- cubic Rh (Fm-3m, No. 225), molybdenum impurity atom on the (111) facet, Mo substituting for an edge Rh atom of the close-packed B-type step (triangular microfacet) on unreconstructed vicinal (332), terrace width 12.3 Å, one Mo per 8.0 Å of step: GGA-PBEsol magnetic moment on the Mo atom 0.0 Bohr magnetons